First-principles data

## rhombohedral SnHgAu6 (R-3m, rhombohedral)
SevenNet-l3i5 (machine-learned potential) results
lowest ω_opt(Γ) (< 0 if imaginary): 12.89 cm⁻¹

## Ti2CrN3 (C2/m)
PET-OMat-S (machine-learned potential) results
lowest ω_opt(Γ) (< 0 if imaginary): -27.02 cm⁻¹

## MgGeN2 (R3m)
AM05 results
lowest ω_opt(Γ) (< 0 if imaginary): 147.1 cm⁻¹

## monoclinic CoVLi2S4 (C2/m, monoclinic)
SevenNet-0 (machine-learned potential) results
lowest ω_opt(Γ) (< 0 if imaginary): -90.39 cm⁻¹

## SrCuOS (Pmmm)
SevenNet-0 (machine-learned potential) results
lowest ω_opt(Γ) (< 0 if imaginary): -98.41 cm⁻¹

## trigonal Pb2SrSi2 (P-3m1, trigonal)
DFT (PBEsol) results
lowest ω_opt(Γ) (< 0 if imaginary): 67.81 cm⁻¹

## monoclinic Zn3Sr2BaO6 (C2, monoclinic)
MACE-MPA-0 (machine-learned potential) results
lowest ω_opt(Γ) (< 0 if imaginary): 60.63 cm⁻¹

## rhombohedral LiSbF6 (R-3, rhombohedral)
DFT (PBEsol) results
lowest ω_opt(Γ) (< 0 if imaginary): 87.32 cm⁻¹
⟨ε∞⟩: 2.076
orientationally averaged refractive index in the long-wavelength limit: 1.441
extraordinary minus ordinary refractive index: 0.001

## alpha-B6O, [1-100] axis strained by +1.6%, remaining dimensions unchanged
DFT (PBEsol) results
lowest ω_opt(Γ) (< 0 if imaginary): 369.0 cm⁻¹
⟨ε∞⟩: 5.837
orientationally averaged refractive index in the long-wavelength limit: 2.416

## Bi2O2Se (I4/mmm), at 1.5 GPa
MACE-MPA-0 (machine-learned potential) results
lowest ω_opt(Γ) (< 0 if imaginary): 43.30 cm⁻¹

## trigonal C2Si (P3m1, trigonal), biaxial ε∥ = -2.4%, (0001) plane
non-SCC DFTB (tight binding) results
lowest ω_opt(Γ) (< 0 if imaginary): 254.6 cm⁻¹

## rhombohedral LiAgSbNi3O8 (R3m, rhombohedral)
PET-OMat-S (machine-learned potential) results
lowest ω_opt(Γ) (< 0 if imaginary): 75.94 cm⁻¹

## trigonal Al2InSc3N6 (P3m1, trigonal)
PET-OMAD-S (machine-learned potential) results
lowest ω_opt(Γ) (< 0 if imaginary): 90.62 cm⁻¹

## VSSe, two-dimensional (2D) nanosheet, +0.5% in-plane biaxial strain
PET-OMat-S (machine-learned potential) results
lowest ω_opt(Γ) (< 0 if imaginary): 154.0 cm⁻¹

## orthorhombic ordered NbAs0.5P0.5 (Imm2, orthorhombic)
SevenNet-0 (machine-learned potential) results
lowest ω_opt(Γ) (< 0 if imaginary): 73.05 cm⁻¹

## perovskite NiKF3, biaxial ε∥ = +0.75%, (001) plane
PBEsol+U results
remark: not the ground state
lowest ω_opt(Γ) (< 0 if imaginary): 142.4 cm⁻¹